Simulation summary

## bare monoclinic-phase ZrO2 (-111) substrate, surface Zr atom (bonded to 6 O and H, and to C of the adsorbate; 1.5 Å below the adsorbate-free surface's top heavy atom) beside intact adsorbed Hf(NEtMe)4, adsorption density 0.75 nm⁻²
r2SCAN on r2SCAN+rVV10 geometries results
Bader charge of Zr (ground state): 2.61 e